First-principles data

The (11-20) facet of ZrTiAs2 [P-3m1] (thickness t = 7.4 Å) was studied in HSE06 (remark: doubtful: it includes the strain energy of another functional's geometry), where its surface energy σ equals 1.48 J/m^2. The (110) facet of quaternary Heusler MnRhCoSn (thickness t = 4.3 Å) was studied in PET-OMat-S (machine-learned potential), where its surface energy σ equals 1.49 J/m^2. The (100) surface of Rh5Pt2 [I4/mmm] (5.4 Å film) was studied in r2SCAN (remark: doubtful: the cells may differ in a second way, such as a distortion that only some of them made, so their differences needn't come from the stated change), where its surface energy σ equals 2.33 J/m^2. The (11-20) surface of IrCo2AgAl4 [R-3m] (8.4 Å film) was studied in HSE06 (remark: doubtful: it includes the strain energy of another functional's geometry), where its surface energy σ equals 1.51 J/m^2. Within r2SCAN+SOC, the (101) facet of RuRh4Al5 [P4/mmm] (thickness t = 8.7 Å) (remark: doubtful: it includes the strain energy of another functional's geometry) is found to have a surface energy σ of 2.87 J/m^2. Within SevenNet-l3i5 (machine-learned potential), the (10-11) facet of PdNi2Si4 [R-3m] (thickness t = 12.6 Å) is found to have a surface energy σ of 1.04 J/m^2. The (101) facet of CaCo2Sn2 [I4/mmm] (thickness t = 3.9 Å) was studied in WC (remark: doubtful: it includes the strain energy of another functional's geometry), where its surface energy σ equals 1.28 J/m^2. Within BEEF-vdW, the (10-10) surface of Ti3Co2Cu [P-3m1] (7.2 Å film) (remark: doubtful: it includes the strain energy of another functional's geometry) is found to have a surface energy σ of 2.16 J/m^2. The (010) surface of K2TlBr3 [Immm] (13.1 Å film) was studied in r2SCAN, where its surface energy σ equals 0.12 J/m^2. The (010) surface of Ba2MgAl2As4 [C2/m] (8.1 Å film) was studied in SCAN+rVV10 (remark: doubtful: it includes the strain energy of another functional's geometry), where its surface energy σ equals 0.95 J/m^2. Within r2SCAN, the (001) facet of Ba2Ag2S2Se [C2/m] (thickness t = 17.8 Å) is found to have a surface energy σ of 0.34 J/m^2. The (0001) facet of K2Na2HgAs2 [R-3m] (thickness t = 9.4 Å) was studied in r2SCAN+D4+SOC, where its surface energy σ equals 0.16 J/m^2. The (001) facet of NbFeGe [Pnma] (thickness t = 10.5 Å) was studied in PBEsol+SOC (remark: doubtful: it includes the strain energy of another functional's geometry), where its surface energy σ equals 2.92 J/m^2. The (110) facet of Ti3Ni5 [P4/mmm] (thickness t = 10.8 Å) was studied in r2SCAN+rVV10, where its surface energy σ equals 2.27 J/m^2. Within HSE06, the (100) facet of BaAu2InBi [I-4m2] (thickness t = 4.7 Å) (remark: doubtful: it includes the strain energy of another functional's geometry) is found to have a surface energy σ of 0.54 J/m^2. The (11-20) facet of CaPdZnGa [R3m] (thickness t = 6.5 Å) was studied in HSE06 (remark: doubtful: it includes the strain energy of another functional's geometry), where its surface energy σ equals 0.94 J/m^2. Within r2SCAN, the (11-20) facet of Cd2HgO3 [R-3m] (thickness t = 6.8 Å) is found to have a surface energy σ of 0.74 J/m^2. The (10-10) facet of Sc3Au2CuZn3 [P-62m] (thickness t = 18.2 Å) was studied in PBEsol, where its surface energy σ equals 1.66 J/m^2. Within PET-MAD-S 1.6 (machine-learned potential), the (010) facet of La3Al3Si [Imm2] (thickness t = 4.4 Å) is found to have a surface energy σ of 1.16 J/m^2. The (11-20) facet of MgGa [P-6m2] (thickness t = 4.7 Å) was studied in PBEsol, where its surface energy σ equals 0.73 J/m^2. The (11-20) facet of Pd2NiSn4 [R-3m] (thickness t = 10.5 Å) was studied in r2SCAN, where its surface energy σ equals 0.93 J/m^2. The (100) facet of PbSnSe2 [P4/nmm] (thickness t = 8.7 Å) was studied in PET-MAD-S 1.6 (machine-learned potential), where its surface energy σ equals 0.23 J/m^2. The (100) surface of Al6AsSb5 [C2] (6.4 Å film) was studied in PBEsol+D3 (remark: doubtful: it includes the strain energy of another functional's geometry), where its surface energy σ equals 0.79 J/m^2. Within HSE06, the (10-10) facet of Y3PtZn2 [P-3m1] (thickness t = 8.5 Å) (remark: doubtful: it includes the strain energy of another functional's geometry) is found to have a surface energy σ of 1.18 J/m^2.